Calculated properties

r²SCAN run on Fe5Ge (No. 164), interstitial nitrogen finished: binding energy of a single interstitial N atom = -0.61 eV, lattice volume expansion due to a single nitrogen interstitial = 5.3 Å3, N-induced change in net cell magnetic moment (one atom added) = -1.06 μ_B
r²SCAN run on Co3Ni2 (R-3m), interstitial N finished: binding energy of a single interstitial N atom = -0.88 eV, lattice volume expansion due to a single nitrogen interstitial = 8.2 Å3, N-induced change in net cell magnetic moment (one atom added) = -1.25 μ_B
r²SCAN run on CuGe64 (No. 166), interstitial nitrogen (remark: with the framework broken) finished: binding energy of a single interstitial N atom = -0.95 eV
r²SCAN run on AlGe (No. 2), interstitial nitrogen finished: binding energy of a single interstitial N atom = 0.24 eV, lattice volume expansion due to a single nitrogen interstitial = 9.2 Å3, N-induced change in net cell magnetic moment (one atom added) = 0.00 μ_B
r²SCAN run on Co3Pt5 (No. 65), interstitial nitrogen finished: binding energy of a single interstitial N atom = -2.00 eV, lattice volume expansion due to a single nitrogen interstitial = 9.3 Å3, N-induced change in net cell magnetic moment (one atom added) = -1.61 μ_B
r²SCAN run on Zr8C3N2 (C2/m), interstitial N finished: binding energy of a single interstitial N atom = 4.23 eV, lattice volume expansion due to a single nitrogen interstitial = -3.4 Å3, N-induced change in net cell magnetic moment (one atom added) = 0.00 μ_B
r²SCAN run on Ta5Ga2Si (No. 140), interstitial nitrogen finished: binding energy of a single interstitial N atom = 1.48 eV, lattice volume expansion due to a single nitrogen interstitial = 7.4 Å3, N-induced change in net cell magnetic moment (one atom added) = 0.00 μ_B
r²SCAN run on Mo4N3 (Imm2), interstitial N finished: binding energy of a single interstitial N atom = -0.44 eV, lattice volume expansion due to a single nitrogen interstitial = 5.8 Å3, N-induced change in net cell magnetic moment (one atom added) = 0.00 μ_B
r²SCAN run on HfTaN (No. 129), nitrogen self-interstitial finished: binding energy of a single interstitial N atom = 2.05 eV, lattice volume expansion due to a single nitrogen interstitial = 3.7 Å3, N-induced change in net cell magnetic moment (one atom added) = 0.00 μ_B
r²SCAN run on TaNi6Al (No. 194), interstitial nitrogen finished: binding energy of a single interstitial N atom = -0.95 eV, lattice volume expansion due to a single nitrogen interstitial = 8.4 Å3, N-induced change in net cell magnetic moment (one atom added) = 0.00 μ_B
r²SCAN run on Ti6Ni7Ga16 (No. 225), interstitial nitrogen finished: binding energy of a single interstitial N atom = 3.00 eV, lattice volume expansion due to a single nitrogen interstitial = -6.1 Å3, N-induced change in net cell magnetic moment (one atom added) = 0.00 μ_B
r²SCAN run on Hf5O2N5 (No. 12), nitrogen self-interstitial finished: binding energy of a single interstitial N atom = -1.37 eV, lattice volume expansion due to a single nitrogen interstitial = 3.3 Å3, N-induced change in net cell magnetic moment (one atom added) = 0.00 μ_B
r²SCAN run on Al8Ge (No. 139), interstitial nitrogen (remark: sensitive to the k-mesh) finished: binding energy of a single interstitial N atom = 1.11 eV
r²SCAN run on Ta3W5 (No. 229), interstitial nitrogen finished: binding energy of a single interstitial N atom = 0.81 eV, lattice volume expansion due to a single nitrogen interstitial = 7.8 Å3, N-induced change in net cell magnetic moment (one atom added) = 0.00 μ_B
r²SCAN run on hafnium diarsenide (No. 62), interstitial nitrogen finished: binding energy of a single interstitial N atom = -1.50 eV, lattice volume expansion due to a single nitrogen interstitial = 14.2 Å3, N-induced change in net cell magnetic moment (one atom added) = 0.00 μ_B
GGA-PBEsol run on pentaniobium trisilicide (No. 193), interstitial nitrogen finished: binding energy of a single interstitial N atom = 4.09 eV, lattice volume expansion due to a single nitrogen interstitial = -0.5 Å3, N-induced change in net cell magnetic moment (one atom added) = 0.00 μ_B